Compound & Case & Method & Remark & Result \\
\hline
bare α-Al2O3(0001) & surface Al atom (bonded to 5 O; 0.7 Å below the adsorbate-free surface's top heavy atom) beside reacted SiCl2 (split into Si (on O) and 2 × Cl (on Al)), coverage 0.73 per nm² & PBEsol ΔSCF on r2SCAN+rVV10 geometries & its lab check passed, but had no case like this; its calibration, in a metal, may not carry over; other products may be lower & core-level Al 2p3/2 binding energy (from the vacuum level of the adsorbate-free surface, calibrated to one measured line) 78.56 eV \\
AlN(0001) with 0.75 F per top-layer Al atom & surface Al atom (bonded to F and 3 N; 1.7 Å below the adsorbate-free surface's top heavy atom; one of 3 alike) beside intact adsorbed SiMe3(NMe2), adsorption density 1.00 nm⁻² & HSE06 ΔSCF on r2SCAN+rVV10 geometries & its lab check passed, but had no case like this; the slab has an unscreened polarization field; the slab's own field lowers the top's lines by roughly 0.55 eV against the substrate's; its calibration, in a metal, may not carry over; a bond of the surface opens & core-level Al 2p3/2 binding energy (from the vacuum level of the adsorbate-free surface, calibrated to one measured line) 79.61 eV \\
bare Al(111) surface & surface Al atom (bonded to 6 Al, and to O of the adsorbate; 0.3 Å above the adsorbate-free surface's top heavy atom) beside the adsorbed product of the step Cu(acac)2 → Cu(acac)* + acac*, adsorption density 0.91 nm⁻² & RPBE ΔSCF on r2SCAN+rVV10 geometries & its lab check passed, but had no case like this; the product may have lower forms & core-level Al 2p3/2 binding energy (from the Fermi level, calibrated to one measured line) 73.25 eV; core-level Al 2p3/2 binding-energy shift (relative to the substrate's own line) 0.61 eV \\
bare GaN(10-10) & Al atom (in CH3Al; bonded to C, and to 2 N and Ga of the surface) of reacted AlMe3 (split into CH3Al (on Ga and N) and 2 × CH3 (on Ga)), coverage 1.01 per nm² & PBEsol ΔSCF on r2SCAN+rVV10 geometries & its lab check passed, but had no case like this; its calibration, in a metal, may not carry over; other products may be lower & core-level Al 2p3/2 binding energy (from the vacuum level of the adsorbate-free surface, calibrated to one measured line) 79.12 eV \\